{"compound": "gaseous Ti(OMe)4(OMe2)", "system": "name: (dimethyl ether)tetramethoxotitanium", "method": "binary-encounter-Bethe (BEB) theory on Hartree-Fock orbitals with an ωB97M-V threshold", "remark": "not checked against measurements", "σ_ion (total, electron impact, 70 eV) [Å²]": 27.0, "σ_ion (total, electron impact, 100 eV) [Å²]": 27.2, "σ_ion (total, electron impact, 200 eV) [Å²]": 22.7, "σ_ion (total, electron impact, 500 eV) [Å²]": 13.8, "σ_ion (total, electron impact, 1000 eV) [Å²]": 8.49}
{"compound": "gaseous ZnEt2(NMe3)", "system": "name: diethyl(trimethylamine)zinc", "method": "binary-encounter-Bethe (BEB) theory on G0W0 levels//ωB97X-D3(BJ)", "remark": "not checked against measurements", "σ_ion (total, electron impact, 70 eV) [Å²]": 27.2, "σ_ion (total, electron impact, 100 eV) [Å²]": 26.7, "σ_ion (total, electron impact, 200 eV) [Å²]": 21.7, "σ_ion (total, electron impact, 500 eV) [Å²]": 13.2, "σ_ion (total, electron impact, 1000 eV) [Å²]": 8.13}
{"compound": "gaseous BCl(NH2)2", "system": "name: diaminochloroborane", "method": "binary-encounter-Bethe (BEB) theory on G0W0 levels//ωB97X-D3(BJ)", "remark": "not checked against measurements", "σ_ion (total, electron impact, 70 eV) [Å²]": 10.8, "σ_ion (total, electron impact, 100 eV) [Å²]": 10.5, "σ_ion (total, electron impact, 200 eV) [Å²]": 8.27, "σ_ion (total, electron impact, 500 eV) [Å²]": 4.84, "σ_ion (total, electron impact, 1000 eV) [Å²]": 2.93}
{"compound": "gaseous RuCl3Br", "system": "name: bromotrichlororuthenium", "method": "binary-encounter-Bethe (BEB) theory on G0W0 levels//ωB97X-D3(BJ)", "remark": "not checked against measurements; a ground state's spin is unsure", "σ_ion (total, electron impact, 70 eV) [Å²]": 19.6, "σ_ion (total, electron impact, 100 eV) [Å²]": 18.8, "σ_ion (total, electron impact, 200 eV) [Å²]": 14.7, "σ_ion (total, electron impact, 500 eV) [Å²]": 8.49, "σ_ion (total, electron impact, 1000 eV) [Å²]": 5.11}
{"compound": "gaseous GaMe3(thf)", "system": "name: trimethyl(tetrahydrofuran)gallium", "method": "binary-encounter-Bethe (BEB) theory on Hartree-Fock orbitals with an ωB97M-V threshold", "remark": "not checked against measurements", "σ_ion (total, electron impact, 70 eV) [Å²]": 23.4, "σ_ion (total, electron impact, 100 eV) [Å²]": 22.9, "σ_ion (total, electron impact, 200 eV) [Å²]": 18.5, "σ_ion (total, electron impact, 500 eV) [Å²]": 11.1, "σ_ion (total, electron impact, 1000 eV) [Å²]": 6.81}
{"compound": "gaseous GaMe2(tBu)", "system": "name: (tert-butyl)dimethylgallium", "method": "binary-encounter-Bethe (BEB) theory on G0W0 levels//ωB97X-D3(BJ)", "remark": "not checked against measurements", "σ_ion (total, electron impact, 70 eV) [Å²]": 21.9, "σ_ion (total, electron impact, 100 eV) [Å²]": 21.2, "σ_ion (total, electron impact, 200 eV) [Å²]": 16.8, "σ_ion (total, electron impact, 500 eV) [Å²]": 10.0, "σ_ion (total, electron impact, 1000 eV) [Å²]": 6.16}
{"compound": "gaseous Ge(vinyl)2", "system": "name: divinylgermanium", "method": "binary-encounter-Bethe (BEB) theory on G0W0 levels//ωB97X-D3(BJ)", "remark": "not checked against measurements", "σ_ion (total, electron impact, 70 eV) [Å²]": 14.7, "σ_ion (total, electron impact, 100 eV) [Å²]": 13.9, "σ_ion (total, electron impact, 200 eV) [Å²]": 10.6, "σ_ion (total, electron impact, 500 eV) [Å²]": 6.01, "σ_ion (total, electron impact, 1000 eV) [Å²]": 3.59}
{"compound": "gaseous V(OH)4", "system": "name: tetrahydroxovanadium", "method": "binary-encounter-Bethe (BEB) theory on G0W0 levels//ωB97X-D3(BJ)", "remark": "not checked against measurements", "σ_ion (total, electron impact, 70 eV) [Å²]": 11.7, "σ_ion (total, electron impact, 100 eV) [Å²]": 12.0, "σ_ion (total, electron impact, 200 eV) [Å²]": 10.4, "σ_ion (total, electron impact, 500 eV) [Å²]": 6.53, "σ_ion (total, electron impact, 1000 eV) [Å²]": 4.08}
{"compound": "gaseous WF3(OH)", "system": "name: trifluoro(hydroxo)tungsten", "method": "binary-encounter-Bethe (BEB) theory on G0W0 levels//ωB97X-D3(BJ)", "remark": "not checked against measurements", "σ_ion (total, electron impact, 70 eV) [Å²]": 9.80, "σ_ion (total, electron impact, 100 eV) [Å²]": 10.2, "σ_ion (total, electron impact, 200 eV) [Å²]": 9.02, "σ_ion (total, electron impact, 500 eV) [Å²]": 5.81, "σ_ion (total, electron impact, 1000 eV) [Å²]": 3.66}